compound  symmetry  theory  result
BFMg2O3  No. 62  r2SCAN shifted to the HSE06 gap  refractive index at long wavelengths 1.57; electronic permittivity 2.46; refractive index at 589 nm 1.58; birefringence at long wavelengths 0.042; birefringence at 589 nm 0.043; Abbe number 83
Li4O6TcTi  No. 5  r2SCAN shifted to the HSE06 gap  refractive index at long wavelengths 2.11; electronic permittivity 4.46; refractive index at 589 nm 2.18; birefringence at long wavelengths 0.146; birefringence at 589 nm 0.168; Abbe number 20
Se3Sr  No. 7  r2SCAN+rVV10 shifted to the HSE06 gap  refractive index at long wavelengths 2.79; electronic permittivity 7.79; refractive index at 589 nm 3.24; birefringence at long wavelengths 0.827; birefringence at 589 nm 1.362; onset of direct absorption at 1 per μm 1.36 eV
CdCu2GeS2Te2  No. 5  r2SCAN shifted to the HSE06 gap  refractive index at long wavelengths 3.11; electronic permittivity 9.64; refractive index at 589 nm 3.68; birefringence at long wavelengths 0.212; birefringence at 589 nm 0.624; onset of direct absorption at 1 per μm 1.13 eV
Ba3NbOP3  No. 62  r2SCAN+rVV10 shifted to the HSE06 gap  refractive index at long wavelengths 2.68; electronic permittivity 7.16; refractive index at 589 nm 3.64; birefringence at long wavelengths 0.388; birefringence at 589 nm 1.238; onset of direct absorption at 1 per μm 1.93 eV
Al3EuO8Pb2  No. 224  r2SCAN shifted to the HSE06 gap  refractive index at long wavelengths 1.86; electronic permittivity 3.45; refractive index at 589 nm 1.91; onset of direct absorption at 1 per μm 2.74 eV; computed onset above band gap 0.00 eV; onset of direct absorption at 10 per μm 4.96 eV
I8Li3MnNa3  No. 166  r2SCAN+U+rVV10 shifted to the HSE06 gap  refractive index at long wavelengths 1.94; electronic permittivity 3.78; refractive index at 589 nm 2.00; birefringence at long wavelengths 0.007; birefringence at 589 nm 0.009; Abbe number 25
BaLa7Mg5Nb3O24  No. 8  r2SCAN shifted to the HSE06 gap  refractive index at long wavelengths 2.09; electronic permittivity 4.37; refractive index at 589 nm 2.14; birefringence at long wavelengths 0.044; birefringence at 589 nm 0.046; Abbe number 32
AmBr4Fr2  No. 139  r2SCAN+rVV10 shifted to the HSE06 gap  refractive index at long wavelengths 1.78; electronic permittivity 3.18; refractive index at 589 nm 1.95; birefringence at long wavelengths 0.046; birefringence at 589 nm 0.209; onset of direct absorption at 1 per μm 2.05 eV
ClGdTe  No. 129  r2SCAN+rVV10 shifted to the HSE06 gap  refractive index at long wavelengths 2.89; electronic permittivity 8.38; refractive index at 589 nm 3.26; birefringence at long wavelengths 0.201; birefringence at 589 nm 0.264; onset of direct absorption at 1 per μm 1.53 eV
BaGeSr  No. 62  r2SCAN shifted to the HSE06 gap  refractive index at long wavelengths 3.87; electronic permittivity 15.0; refractive index at 589 nm 3.78; birefringence at long wavelengths 0.316; birefringence at 589 nm 0.854; onset of direct absorption at 1 per μm 0.37 eV
Sr4Nb3O10(PO4)  P1  r2SCAN shifted to the HSE06 gap  refractive index at long wavelengths 1.98; electronic permittivity 3.90; refractive index at 589 nm 2.02; birefringence at long wavelengths 0.069; birefringence at 589 nm 0.072; Abbe number 30
BiF7Si  No. 4  r2SCAN shifted to the HSE06 gap with spin–orbit coupling  refractive index at long wavelengths 1.57; electronic permittivity 2.48; refractive index at 589 nm 1.59; birefringence at long wavelengths 0.020; birefringence at 589 nm 0.021; Abbe number 47
Mg(SH)I  P63mc  r2SCAN shifted to the HSE06 gap with spin–orbit coupling  refractive index at long wavelengths 2.02; electronic permittivity 4.08; refractive index at 589 nm 2.08; birefringence at long wavelengths 0.004; birefringence at 589 nm 0.005; Abbe number 24
In2SiTe6  No. 15  r2SCAN+rVV10 shifted to the HSE06 gap  refractive index at long wavelengths 3.19; electronic permittivity 10.2; refractive index at 589 nm 3.84; birefringence at long wavelengths 0.622; birefringence at 589 nm 1.302; onset of direct absorption at 1 per μm 1.41 eV
Ac2KPaSe6  No. 146  r2SCAN+rVV10 shifted to the HSE06 gap  refractive index at long wavelengths 2.31; electronic permittivity 5.32; refractive index at 589 nm 2.46; birefringence at long wavelengths 0.020; birefringence at 589 nm 0.018; Abbe number 9.9